Calculated properties

formula  space group  system  method  remark  substitution energy [eV]
fluorite-type PtAl2  Fm-3m  Bi substituting for Al, 1 in 16  DFT (PBEsol)  -  1.79
orthorhombic Ba$_{3}$SiO  Imma  P atom occupying an O lattice site, 1 out of 6  DFT (PBEsol)  -  4.55
rocksaline MoMgN$_{2}$  -  Er atom occupying a Mo lattice site, 1 out of 8  DFT (r2SCAN)  doubtful  2.52
trigonal WH  P-3m1  Mo atom occupying a W lattice site, 1 out of 18  r2SCAN+SOC  doubtful: it includes the strain energy of another functional's geometry  -0.38
tetragonal CuAu$_{2}$Pd$_{5}$  I4/mmm  Pt atom occupying a Pd lattice site (next to 4 Au and 8 Pd), 1 out of 20  hybrid DFT (HSE06)  -  0.10
rock-salt InAs  Fm-3m  Sc atom occupying an In lattice site, 1 out of 16  r2SCAN-L  doubtful: it includes the strain energy of another functional's geometry  -2.10
tetragonal Fe$_{4}$ScP$_{2}$  P4$_{2}$/mnm  Pt atom occupying a Fe lattice site, 1 out of 16  DFT (PBEsol)  -  0.50
Y2Sc3InN6  P4mm  Al substituting for In, 1 in 4  hybrid DFT (HSE06)  doubtful: it includes the strain energy of another functional's geometry  -2.06